Calculated properties

- RuMoCN (P3m1): r2SCAN formation enthalpy 0.0 eV/atom
- 2H-tungsten diselenide (P63/mmc): PET-OMAD-S (machine-learned potential) (remark: doubtful: it includes the strain energy of another functional's geometry) formation enthalpy -0.6 eV/atom; vs experiment: formation enthalpy -190.2 kJ/mol (298.15 K, third-law evaluation of vapour pressures at 1173-1423 K, uncertainty 10 kJ/mol, Knudsen effusion)